First-principles data

With rev-vdW-DF2, we obtain for a free-standing 2D crystal of ReSTe (R3m, #160) (number of layers: 1) a density of states N(E) averaged over approximately E$_F$ ± 0.2 eV of 0.895 states/eV per atom.
In experiments on the (001) surface of Cu (Fm-3m), the work function is 4.6 eV (single crystal, (001) face). With PBE, we obtain for the (001) surface plane of fcc copper (slab thickness = 7.1 Å) a workfunction of 4.64 eV.
Experiment gives the (10-10) surface of SiO2 (P3121) a surface energy of 1 J/m² (quartz, single crystal, (10-10) face). With r2SCAN, we obtain for the (10-10) surface plane of low quartz (silica) (slab thickness = 15.9 Å) a surface energy σ of 2.71 J m⁻².
With r2SCAN, we obtain for substitutional Ge on the Ga site in Ga$_3$InN$_4$ (P6$_3$mc, #186) (site fraction 1/12) a cell parameter a of 6.561 Å, a c-axis lattice parameter of 5.332 Å, an average distance from the dopant site to its 4 nearest neighbors of 1.911 Å and an atomic volume change ΔΩ/Ω$_0$ of 0.814 %.
Calculations on the (001) surface plane of CaC2-type lanthanum dicarbide (slab thickness = 9.8 Å) with PBE+D3(BJ) yield a density of states N(E) averaged over approximately E$_F$ ± 0.2 eV of 0.403 states/eV per atom.
With PBE, we obtain for a neutral missing Al atom (next to 6 Cu and 2 Ni) in Al$_3$Cu$_2$Ni (P2/m, #10) (24-atom supercell) a density of states N(E) averaged over approximately E$_F$ ± 0.4 eV of 0.267 states/eV per atom.
Calculations on the (010) surface plane of iron diarsenide (FeAs$_2$) (Pnnm, #58) (slab thickness = 18.0 Å) with MS2 (remark: doubtful: it includes the strain energy of another functional's geometry) yield a surface energy σ of 1.54 J m⁻².
With LDA, we obtain for Al$_3$Pd$_2$NiY$_3$ (P-6, #174) an atomic volume of 18.3 Å3/atom.
With PET-OMat-S (machine-learned potential), we obtain for substitutional Si on the Al site (site 5 of 5) in Al$_{10}$MoW (P312, #149) (site fraction 1/30) a substitutional energy of 0.22 eV.
With r2SCAN, we obtain for the (11-20) surface plane of Al$_2$GaPAs$_2$ (P3m1, #156) (slab thickness = 4.0 Å) (remark: doubtful: it includes the strain energy of another functional's geometry) a surface energy σ of 0.68 J m⁻².
With PBEsol, we obtain for Ni4GeSi3 (Pm) an average distance between Ni and its 10 nearest neighbours of 2.482 Å.
With r2SCAN, we obtain for a neutral C vacancy (next to 3 Hf and 3 W) in Hf2W2C3 (R-3m) (28-atom cell) a density of states N(E) averaged over approximately E$_F$ ± 0.4 eV of 0.483 states/eV per atom.
Experimentally, bulk ZnSe (wurtzite, P63mc) has a band gap of 2.8 eV (0 K, direct). With HSE06@PBE, we obtain for the (10-10) surface plane of 2H-zinc selenide (slab thickness = 3.4 Å) a theoretical bandgap energy of 3.33 eV.
Calculations on NiFe$_3$As$_2$ (Pmn2$_1$, #31) with MACE-MPA-0 (machine-learned potential) yield a shear modulus (VRH average) of 37.61 GPa, a VRH Young's modulus of 102.8 GPa, a frequency of the highest optical mode at Γ in the computed cell of 273.6 cm-1, a Poisson's ratio ν$_H$ in the Hill approximation of 0.367, a polycrystalline longitudinal sound velocity of 4.668 km s⁻¹ and an aggregate shear-wave velocity V$_S$ of 2.142 km s⁻¹.
With r2SCAN, we obtain for InGaMgO4 (R3m) (remark: doubtful: it includes the strain energy of another functional's geometry) a heat of formation of -2.25 eV per atom.
Calculations on MoWSi$_4$ (C2/m, #12) with MACE-MPA-0 (machine-learned potential) (remark: without LO-TO splitting) yield an ω$_{max}$(Γ) of 400 cm-1.
Calculations on Cd substituting for In in InAl3O6 (R3) (1 in 4) with PBE yield a cell spin magnetic moment of 1 Bohr magnetons and a highest spin magnetic moment among all atomic sites of 0.100 Bohr magnetons.
With r2SCAN, we obtain for the (100) surface of β-tin-type InSb (I-4m2) (11.9 Å film) (remark: doubtful) an electronic density of states at the Fermi level N(E$_F$) of 0.413 states/eV per atom.
With PBEsol, we obtain for Zr$_3$CN (R-3, #148) a cell parameter a of 5.652 Å, a c-axis lattice parameter of 15.80 Å, a mass density of 6.834 g/cc, an average nearest-neighbor distance ⟨d$_{NN}$⟩ of 2.267 Å and a minimum distance between any two atoms of 2.265 Å.
Calculations on the (100) surface of ZnCl2 (Pna21) (12.8 Å film) with LDA yield a theoretical bandgap energy of 3.04 eV.
Calculations on WVSi$_4$ (Cmmm, #65) with PBE+rVV10L (remark: doubtful: it includes the strain energy of another functional's geometry) yield a heat of formation of -0.42 eV per atom.
Calculations on a neutral Ti-on-Mg antisite defect in a sheet of magnesium titanate (MgTiO$_3$) (30-atom supercell) with r2SCAN (remark: doubtful) yield a workfunction of 2.29 eV.
Calculations on a neutral missing Ti atom in TiTaB$_4$ (P6/mmm, #191) (24-atom supercell) with WC yield a density of states N(E) averaged over approximately E$_F$ ± 0.4 eV of 0.158 states/eV per atom.
With PBEsol, we obtain for substitutional Cd on the In site in GaInPSb (P3m1, #156) (site fraction 1/9) a cell parameter a of 4.161 Å, a c-axis lattice parameter of 7.123 Å, an average distance from the dopant site to its 4 nearest neighbors of 2.658 Å and an atomic volume change ΔΩ/Ω$_0$ of -1.040 %.
Calculations on a free-standing 2D crystal of HfSSe with LDA yield an ionization potential of 5.79 eV.
Calculations on the (100) surface plane of GeSi$_3$ (C2/m, #12) (film thickness: 18.9 Å, termination: H) with LDA yield an ionization potential of 4.70 eV.
Calculations on cubic ZnIn2S4 (Fd-3m) with PBE yield a directionally averaged hole effective mass (harmonic mean) of 0.980 m₀.
Calculations on a neutral Ti vacancy (next to 5 S and 1 Se) in a sheet of Ti3S5Se (27-atom cell, from the pure elements) with RPBE (remark: doubtful: it includes the strain energy of another functional's geometry) yield a formation energy E$_f$ of 5.49 eV.
Calculations on CoNiSi4 (C2/m) with PBEsol yield an atomic volume of 12.6 Å3/atom.
With PBE, we obtain for the (001) surface plane of η-Sn$_4$Au (Ccce, #68) (slab thickness = 12.9 Å) a density of states N(E) averaged over approximately E$_F$ ± 0.2 eV of 0.473 states/eV per atom.
With PBEsol, we obtain for LaYAl2O6 (R32) (remark: doubtful: it includes the strain energy of another functional's geometry) a mixing energy relative to LaAlO$_3$ and YAlO$_3$ in the R-3c structure of 15.68 meV/atom.
Calculations on Pd3Ag2CuSn2 (Pmm2) with PET-OMAD-S (machine-learned potential) yield a shear modulus (VRH average) of 35.10 GPa, a VRH Young's modulus of 96.89 GPa and a Poisson's ratio ν$_H$ in the Hill approximation of 0.380.